First-principles data

Calculations on Bi substituting for Se in ZrTiS2Se2 (space group P-3m1) (1 in 8) with PBE+D3(BJ) yield a DOS within ~0.4 eV of E_F of 0.414 states/eV per atom.